Computed values

HfF₄ surface with (100) orientation, reaction Hf(CH3)4* → Hf vacancy + Hf(CH3)4(g) at a top Hf atom (originally bonded to 6 F), surface area of 1.52 nm² per cell by HSE06-D3(BJ)//r2SCAN+rVV10 (remark: not checked against measurements) -> E_des of the etch product 2.01 eV
α-AlF₃(11-20), reaction AlH* + 2 F* → Al vacancy + AlHF2(g) at a top Al atom (originally bonded to 5 F), surface area of 1.39 nm² per cell by r2SCAN+rVV10 (remark: not checked against measurements) -> E_des of the etch product 4.13 eV